Computed values

GGA-PBEsol predicts that interstitial Mo in BN (F-43m) (neutral) (remark: from a small supercell, whose images affect the defect strongly) has a minimum molybdenum–boron separation r_min of 1.88 angstrom, a bond-stretching force constant k between Mo and its nearest B neighbor of 27.9 eV/Å², an interatomic distance r(Mo–B) to the 2nd through 3rd closest B atoms of 1.91 angstrom, a radial force constant kr between Mo and each of the 2nd to 3rd closest neighbouring B atoms of 22.4 eV/Å², a 4th shortest Mo–B interatomic distance of 1.94 angstrom and a Mo–B stretching force constant for the 4th nearest B atom of 19.2 eV/Å².

r2SCAN on PBEsol geometries gives randomly placed Zn atoms on Si sites in TiSi2 (Fddd) (6.2 per 100 lattice sites, or 9% of the Si sites) an electronic density of states at the Fermi energy, N(EF) of 0.45 states/(eV atom).

DD-PBE0 on HSE06 geometries gives the complex formed by aluminum on the silicon site and magnesium on the silicon site in β-Si3N4 (charge 0, spin 1/2, about C1 symmetry, nucleus: N with 2 Si at 1.73 Å and 1 Mg at 2.05 Å, with the most spin) an isotropic part of the nitrogen-14 hyperfine tensor of 21.2 MHz, an axial part b of the ¹⁴N hyperfine interaction (A∥ = a_iso + 2b) of 34.1 MHz, an e²Qq/h (¹⁴N) of 4.44 MHz and an atomic spin population (Voronoi partitioning) of 0.716 electrons.

GGA-PBEsol predicts that the band of the antisymmetric deformation of CH3 bonded to Al and Rh (one mode per cell) at the reacting site after the step AlMe3 → AlMe2* + Me* on clean Rh(111) (in-plane cell area of 1.0 nm²) (remark: not checked against measurements; the product may have lower forms) has an out-of-plane IR intensity per cell of 0.0 km/mol.

r2SCAN with a full core hole predicts that an O atom (neighbours Ga at 1.91 Å (which has 3 O), Ga at 1.98 Å (5 O), Zn at 2.03 Å (4 O), In at 2.29 Å (6 O); 2.97 Å from the defect) at an O vacancy (charge 0; the missing O was bonded to 1 In, 1 Ga and 1 Zn; nearest metals Ga at 1.6 Å, In at 1.6 Å, Zn at 2.0 Å, In at 3.3 Å and Zn at 3.4 Å) in amorphous InGaZnO_x (In/Ga/Zn molar ratio 2/1/2) (remark: such values missed their lab check; a learned potential made the glass) has a shift in the O K-edge absorption threshold with respect to the same atom without the defect of -0.79 eV and an O K-edge absorption centroid shift relative to the same atom without the defect of 0.07 eV.

r²SCAN gives a Zn atom (bonded to 4 O; 3.20 Å from the defect) at an O vacancy holding one H (charge -1; as H on metal; the missing O was bonded to 2 In and 1 Ga; nearest metals In at 2.0 Å, In at 2.1 Å, Ga at 2.1 Å, Zn at 2.7 Å and Zn at 3.2 Å) in amorphous InGaZnO_x (In/Ga/Zn molar ratio 2/1/1) (remark: not checked against measurements; a learned potential made the glass; it may ionize in a larger cell; metals trap two of the electrons, and in HSE06 such forms are almost never as stable as charge +1; without the cell's charged background, about 0.2 eV higher per unit of positive charge; with the core hole its sign may differ) an initial-state ΔBE(Zn 1s) vs. the Zn mean in the defect-free film of -0.31 eV and an initial-state zinc 1s core-electron binding energy minus that of the same atom without the defect of 0.02 eV.

harmonic transition-state theory on optB88-vdW//rev-vdW-DF2 predicts that HCOOH* → COOH* + H* on Ru(0001) at a precoverage of 1.3 COD per nm² (1.59 nm² cell, cod: 1,5-cyclooctadiene) (remark: the same calculation in rev-vdW-DF2 missed its lab check on clean surfaces' barriers) has a log10 of the forward rate coefficient in s⁻¹ at 200 °C of 9.1, a log10 of the forward rate coefficient in s⁻¹ at 300 °C of 9.7, a log10 of the forward rate coefficient in s⁻¹ at 400 °C of 10.1 and a log10 kb (s⁻¹ per site, unit coverages) at 300 °C of 1.6.

r²SCAN gives Ti on Si's site at the C core of the 90° Shockley partial in SiC (F-43m) (Burgers vector 1/6⟨112⟩, line along ⟨110⟩, glide plane (111), core structure: glide set, with the double-period reconstruction, one defect per 12.3 Å of line) a nearest-neighbour distance of Ti in the bulk, charge state 0 of 2.00 angstrom, a Lowdin charge of Ti, bulk defect in charge state 0 of 1.16 e and a ΔV_rel (bulk, q = 0) of 5.3 Å3.

LC-ωPBE-D3(BJ)/SMD//B3LYP-D4 predicts that HF-induced splitting of AlCl2(H2O)-NHAl(OH)2(H2O) (AlN model cluster) at its Al–N bond under aqueous conditions (3 added explicit waters, c(etchant) = 1 mol/L, via initial addition of the new group to the metal) (remark: this method missed its lab check; the metal has fewer neighbors than in many solids, so may react far more easily than its film; the metal may hold too few waters; ωB97M-V's barriers on metals are below measured ones; forms with a further bridge, which can be much lower, were left out) has a ΔG‡ at 25 °C (maximum rise in G from the reactants or any prior minimum) of 63.8 kJ/mol and a log10 of the Eyring rate constant per bond (s⁻¹) at 25 °C and 1 M etchant of 1.6.

HSE06 gives a Si dangling bond (backed by three Si, a centre of the Pb family) near the interface of SiO2 on Si0.75Ge0.25(110) with the in-plane lattice parameter of the Si0.75Ge0.25 fixed to that of Si (0.9 Å into the Si0.75Ge0.25 from interface 1, total charge 0, reaction: Si• + NH3 → Si-NH2 + H) (remark: one path at one site in one model; the bonds that change differ from those named; the released atom ends up bonded, not free; the products have a lower arrangement; not checked against measurements) a ΔEFS vs. DB⁰ + NH3(g) of 0.79 eV.

LAK on r2SCAN geometries predicts that an In atom (bonded to 5 O at 2.09 to 2.22 Å) (the higher in coupling of 2 such) in amorphous In-Zn oxide (In:Zn = 5:1) (defect-free, quenched sample 6) (remark: such values missed their lab check, which had only other elements; a learned potential made the glass) has a ¹¹⁵In NMR quadrupolar coupling parameter C_Q of 238 MHz.

r²SCAN predicts that the complex formed by silicon on the gallium site and a gallium vacancy in alpha-GaN (charge state -1, C1 symmetry) (remark: the defect has a further local mode, which wasn't calculated) has a length of the shortest Si–N bond at the defect center of 1.692 angstrom and a net spin magnetic moment of 1 μ_B.

optB86b-vdW predicts that a monolayer of InSe atop a polar Al2Te3 monolayer isostructural with α-In2Se3 (commensurate 1×1 on 1×1 cell with the polar layer strained, its dipole moment away from InSe, contact on its octahedrally coordinated side) (remark: not checked against measurements; sensitive to the choice of valence shells) has an interlayer binding energy of 19.71 meV Å⁻² and an interlayer gap Δz between the interfacial atomic planes of 3.170 angstrom.

rev-vdW-DF2 gives the reaction H2* + Cl* → HCl* + H* on Hf/N-terminated HfN(100) (remark: this method missed its lab check; freeing the products takes more than this barrier; the path's real top is probably higher; probably too high; only an estimate, as no saddle converged; a reactant or product has no intact minimum) a barrier height from the separately adsorbed reactants of 1.87 eV.

ωB97M-V/SMD//B3LYP-D4 predicts that Si-Si bond cleavage in Si(OH)3-Si(SiH3)3 (a cluster model of silicon) by HF2⁻ in aqueous solution (3 additional explicit H₂O, etchant at 1 mol L⁻¹, associative reaction path) (remark: this method missed its lab check) has a ΔG‡ at 25 °C (maximum rise in G from the reactants or any prior minimum) of 41.8 kJ/mol, a log10 of the Eyring rate constant per bond (s⁻¹) at 25 °C and 1 M etchant of 5.5 and a log_10 of the per-bond second-order Eyring rate constant (M⁻¹ s⁻¹) at 25 °C in the dilute limit of 5.5.

r²SCAN predicts that an O atom (bonded to 1 In, 2 Ga and 1 Zn; 3.89 Å from the defect) at an O vacancy (charge +2; the missing O was bonded to 2 Ga and 2 Zn; nearest metals Ga at 2.1 Å, Zn at 2.2 Å, Zn at 2.5 Å, Ga at 2.6 Å and Ga at 3.4 Å) in amorphous InGaZnO_x (In/Ga/Zn molar ratio 1/2/1) (remark: not checked against measurements; a learned potential made the glass; without the cell's charged background, about 0.2 eV higher per unit of positive charge; with the core hole its sign may differ) has an initial-state ΔBE(O 1s) vs. the O mean in the defect-free film of 0.66 eV and an initial-state oxygen 1s core-electron binding energy minus that of the same atom without the defect of 0.14 eV.

HSE06 (partly with r2SCAN force constants) + T-matrix and Boltzmann transport predicts that germanium on the zinc site in zinc-blende ZnSe (defect charge +2, conc. 1E20 cm-3, temp. 300 K, relaxation-time approx., w/o free-carrier scattering) (remark: the same calculation in r2SCAN missed its lab check on dopants that give free carriers; the defect's scattering is probably a little low; the change in the bonds probably reaches beyond the atoms calculated) has a phonon frequency at 50% thermal conductivity accumulation of 1.2 THz and a phonon mean free path at 50% cumulative thermal conductivity of 150 nm.

r2SCAN+rVV10 gives a free-standing (001) slab of monoclinic (P21/c) ZrO2 with 6 cation layers (unterminated 2×1 slab cell, 54 Å², 1 Y replacing Zr with 1 H at interstitial sites, dopants in the middle of the slab) (remark: not checked against measurements) a mean doping-induced bond-vector change in cation layer 1 from the surface, averaged over both faces of 0.08 angstrom, a mean doping-induced bond-vector change in cation layer 2 from the surface, averaged over both faces of 0.15 angstrom and a mean doping-induced bond-vector change in cation layer 3 from the surface, averaged over both faces of 0.17 angstrom.

GGA-PBEsol gives the band of the O-H stretch of weakly hydrogen-bonded OH bonded to Si (3 modes per cell) at the reacting site after the step O-SiMe3* + WF6 → O-WF5* + SiMe3F (earlier: SiMe3(NMe2) binds at O-H and loses NMe2 as HNMe2) on hydroxylated (101) face of α-cristobalite SiO2 with 4.9 OH nm⁻² present as single silanols (in-plane cell area of 1.6 nm²) (remark: not checked against measurements; the product may have lower forms) an out-of-plane IR intensity per cell of 65 km/mol.

GGA-PBEsol gives the band of the Ta-Cl stretch of Cl bonded to Hf and Ta (mixed with the Ta-Cl stretch of Cl bonded to Ta; one mode per cell) at the reacting site after the step O-H* + TaCl5 → O-TaCl4* + HCl on hydroxylated m-HfO2(-111) surface (OH coverage: 2.3 nm⁻² terminal, 2.3 nm⁻² bridging) (in-plane cell area of 1.3 nm²) (remark: not checked against measurements; the product may have lower forms; less sure, as it couples to atoms that were held) an out-of-plane IR intensity per cell of 3.8 km/mol.

r2SCAN with semicore states gives a Zn atom (bonded to 4 O at 1.88 to 2.12 Å) in amorphous In-Zn oxide (In:Zn = 1:5) (defect-free, quenched sample 3) (remark: such values missed their lab check; a learned potential made the glass) a C_Q (e²qQ/h) of ⁶⁷Zn of 40.7 MHz.

harmonic transition-state theory on optB88-vdW//rev-vdW-DF2 gives the reaction H2* → 2 H* on Al-terminated γ-TiAl(110) precovered with 11.0 Cl per nm² (in-plane cell area 1.37 nm²) (remark: the same calculation in rev-vdW-DF2 missed its lab check on clean surfaces' barriers; the layer has a lower arrangement that the search missed; the barrier may be too high, as the path starts above the reactants' lowest state; the surface itself rearranges; counts from the reactant's rearranged layer; the top may be too high, as its layer is in a higher form than the reactant's; may include a further rebuilding of the surface; the layer is metastable; the saddle is mainly another motion than the bond's breaking) a log10 γ (reaction probability per gas-phase collision with the surface, no blocking by the layer, 300 °C) of -16.8.

HISS predicts that lanthanum on the zirconium site in HfZrO4 (Pc) (μ_tot(q = +2) = 3 μB, μ_tot(q = +1) = 2 μB) (remark: the same atoms are lower as another defect; the spin is unsure; the host itself traps this carrier about as well; this method missed its lab check) has a (2+/+) CTL above the VBM of 0.95 eV and a (2+/+) CTL below the CBM of 5.54 eV.

LAK on r2SCAN geometries predicts that an O atom (bonded to 4 In; 3.28 Å from the defect) at an O vacancy (charge +2; the missing O was bonded to 2 In and 1 Ga; nearest metals Ga at 2.0 Å, In at 2.2 Å, In at 2.6 Å, In at 3.0 Å and Ga at 3.4 Å) in amorphous In-Ga mixed oxide with a molar In-to-Ga ratio of 2:1 (remark: such values missed their lab check; a learned potential made the glass) has a ¹⁷O quadrupolar coupling constant C_Q of 2.04 MHz.